{"formula": "F on N's site with added H near the interface of SiO2 on the polar faces of GaN", "case": "3.2 Å into the GaN from interface 1, the Ga face, (0001), of GaN against SiO2", "xc": "TASK", "remark": "one site in one model; an unsure charge correction; its depth differs with its charge; the same calculation in HSE06 missed its lab check", "+3/+1 CTL relative to the GaN VBM [eV]": 1.12}
{"formula": "on Cu(111), the step Cu(cyclo-CCHCHCHCH)(a) → Cu(a) + cyclo-CCHCHCHCH(a)", "xc": "rev-vdW-DF2", "remark": "this method missed its lab check; an adsorbate's ring lies on the surface, and has nearly left its metal", "Ea from the adsorbed reactant [eV]": 0.66}
{"formula": "hexagonal VSi₂ (vanadium disilicide)", "sg": "P6₂22", "case": "nitrogen trapped by the vanadium vacancy, N next to 4 Si", "xc": "PBEsol on rescaled r2SCAN geometries", "remark": "not checked against measurements", "binding energy of interstitial nitrogen to the vacancy excluding ZPE (positive for attraction) [eV]": 0.79, "zero-point-corrected vacancy binding energy E_bind of interstitial N (ZPE from r2SCAN, positive when binding is favorable) [eV]": 0.82}
{"formula": "bare Co(0001)", "case": "Ge atom (bonded to 4 Co of the surface) of reacted GeCl4 (split into Ge (on Co) and 4 × Cl (on Co)), coverage 1.19 per nm²", "xc": "RPBE ΔSCF on r2SCAN+rVV10 geometries", "remark": "not checked against measurements; a 3p hole stands in for the 3d one; other products may be lower", "work-function-corrected Ge 3d5/2 binding energy shift vs. Ge with 4 bonded Cl neighbours in GeCl₄ vapour (Φ of the adsorbate-free surface added) [eV]": -5.79}
{"formula": "ZB gallium arsenide", "case": "Te_{As}-Va_{Ga}, net spin 1 μB at charge -1 and 0 μB at charge -2", "xc": "DD-r2SCAN", "remark": "from an extrapolated curve; such values missed their lab check", "lattice relaxation energy in charge state -1, starting from the relaxed structure of charge state -2 [eV]": 0.13, "Huang–Rhys factor for lattice relaxation after the charge-state change -2 → -1, evaluated in charge state -1": 11}
{"formula": "aqueous-phase scission of the gallium–oxygen bond in GaCl₂(H₂O)-OGa(OH)₂(H₂O) (a molecular model for Ga₂O₃) by HF", "case": "3 further explicit waters, etchant at 1 mol/L, a path on which the metal first binds the new group", "xc": "LC-ωPBE-D3(BJ)/SMD//B3LYP-D4", "remark": "this method missed its lab check; the metal has fewer neighbors than in many solids, so may react far more easily than its film; the metal may hold too few waters; ωB97M-V's barriers on metals are below measured ones; forms with a further bridge, which can be much lower, were left out", "Gibbs free energy barrier at 25 °C (largest rise from the reactants or any preceding minimum) [kJ mol⁻¹]": 32.3, "common logarithm of the transition-state theory (TST) rate per bond per second in 1 molar etchant at 25 °C": 7.1}
{"formula": "perovskite BaTiO3 with 4 Ca for Ba and 4 Zr for Ti in 8 formula units", "case": "one quasi-random cell, stress-free, space group P1", "xc": "r2SCAN+rVV10", "remark": "not checked against measurements", "computed energy gap [eV]": 2.99}
{"formula": "near-interface indium vacancy in a-HfO₂/a-In₂O₃", "case": "3.0 Å into the amorphous In2O3 from interface 1", "xc": "HISS", "remark": "one site in one model; the glass itself may hold the carrier; includes a wider rearrangement of the stack; the same calculation in HSE06 missed its lab check", "(-1/-3) charge transition level above the a-In₂O₃ VBM [eV]": 2.65}